Simulation summary

Formula, Space group, Method, Lowest zone-center optical phonon frequency (negative if imaginary) [cm⁻¹]
W3Ge2Si4, C2/m, PET-MAD-S 1.6 (machine-learned potential), 151.1
ZnGeBr6, R3, PET-MAD-S 1.6+D3(BJ) (machine-learned potential), 63.43
ordered In0.4Ga0.4Al0.2P, Cm, PET-OMAD-S (machine-learned potential), 58.94
In2PSb, R-3m, PBE, 69.42